BiSbS4 (space group P-1) | r2SCAN+D3(BJ) | volume 23.9 Å³/atom